First-principles data

Within HSE06-D3(BJ)//r2SCAN+rVV10 with a CCSD(T) cluster correction, the etch step (*O)3SnF + HF(g) + H2O(g) → (*O)2SnF2···*OH + H2O(g) (HF adding across the Sn-O back bond, with H2O as the proton's relay; Sn in place of the reacting Si atom) on α-cristobalite SiO₂ cut along the (101) plane and hydroxylated to 4.9 Q³ Si–OH groups per nm² (1.63 nm² cell) (remark: not checked against measurements) is found to have an E_coads (both molecules before reaction, negative when bound) of -1.53 eV, a ΔE_rxn with reactants and products at infinite separation of -0.68 eV, a reaction energy from separated reactants to adsorbed products of -1.38 eV and a desorption energy of the gas-phase product of 0.70 eV. A Ga atom (bonded to 4 O; 3.50 Å from the defect) at interstitial H (charge -1; as H on metal; nearest metals Zn at 1.7 Å, In at 2.1 Å, Zn at 2.9 Å, In at 2.9 Å and Ga at 3.3 Å) in amorphous InGaZnO4 of low density (4.75 g/cm³) was studied in DFT-r2SCAN (remark: not checked against measurements; a learned potential made the glass; usually not the lowest form at this charge; without the cell's charged background, about 0.2 eV higher per unit of positive charge; with the core hole its sign may differ), where its initial-state chemical shift of the Ga 1s binding energy from its mean in the defect-free film equals -0.12 eV and its ΔEB(Ga 1s, initial state) with respect to the same site in the defect-free cell equals -0.12 eV.